Simulation summary

Ir_4 cluster adsorbed on Cu(100), unreacted with the surface by r²SCAN+rVV10 (remark: this method missed its lab check; a larger cell may hold a lower, longer shape) -> energy of the heaped or upright form less the flat-lying form 1.73 eV
supported Rh_2 cluster on NH2- and NH-covered β-Si3N4(10-10) (4.5 and 4.5 per nm², respectively), unreacted with the surface by HSE06+D3(BJ)//r²SCAN+rVV10 (remark: the same calculation in r2SCAN+rVV10 missed its lab check; may include a change of the surface itself; an atom lies within the surface) -> energy of the heaped or upright form less the flat-lying form -0.19 eV
6-atom Mo cluster on TiN(111) terminated by a complete NH layer at the positions of the next N layer, unreacted with the surface by RPBE (remark: the same calculation in r2SCAN+rVV10 missed its lab check; rests on an intact structure that is metastable against reacting with the surface; an idealized termination) -> energy of the heaped or upright form less the flat-lying form -4.56 eV
Sb3 cluster adsorbed on monolayer MoS2, unreacted with the surface by rev-vdW-DF2 (remark: the same calculation in r2SCAN+rVV10 missed its lab check) -> energy of the heaped or upright form less the flat-lying form 1.09 eV
Ta6 cluster adsorbed on monolayer WS2, unreacted with the surface by HSE06+D3(BJ)//r²SCAN+rVV10 (remark: the same calculation in r2SCAN+rVV10 missed its lab check; rests on an intact structure that is metastable against reacting with the surface; the flat form isn't level) -> energy of the heaped or upright form less the flat-lying form -3.70 eV
Sb4 cluster adsorbed on monolayer WSe2, unreacted with the surface by PBEsol (remark: the same calculation in r2SCAN+rVV10 missed its lab check) -> energy of the heaped or upright form less the flat-lying form -1.87 eV
supported Ru_6 cluster on 1L HfS2 (1T polytype), unreacted with the surface by rev-vdW-DF2 (remark: the same calculation in r2SCAN+rVV10 missed its lab check; a larger cell may hold a lower, longer shape; rests on an intact structure that is metastable against reacting with the surface; the flat form isn't level) -> energy of the heaped or upright form less the flat-lying form 0.00 eV
Mo_4 cluster on the clean AlN(10-10) surface, unreacted with the surface by PBEsol (remark: the same calculation in r2SCAN+rVV10 missed its lab check; the flat form isn't level) -> energy of the heaped or upright form less the flat-lying form 0.64 eV
Ag_6 cluster adsorbed on Ru(0001), unreacted with the surface by r²SCAN+rVV10 (remark: this method missed its lab check; the program warned about an electronic state) -> energy of the heaped or upright form less the flat-lying form 0.69 eV
2 Mo atoms clustered on an α-cristobalite SiO2(101) surface having 4.9 single surface hydroxyls (one OH per Si) per nm², unreacted with the surface by rev-vdW-DF2 (remark: the same calculation in r2SCAN+rVV10 missed its lab check; may include a change of the surface itself; rests on an intact structure that is metastable against reacting with the surface) -> energy of the heaped or upright form less the flat-lying form -0.17 eV
Bi_6 cluster on the clean m-HfO2(-111) surface, unreacted with the surface by PBEsol (remark: the same calculation in r2SCAN+rVV10 missed its lab check; the flat form isn't level) -> energy of the heaped or upright form less the flat-lying form -1.27 eV
Mo_6 cluster adsorbed on Co(0001), unreacted with the surface by r²SCAN+rVV10 (remark: this method missed its lab check; a larger cell may hold a lower, longer shape; rests on an intact structure that is metastable against reacting with the surface) -> energy of the heaped or upright form less the flat-lying form 0.61 eV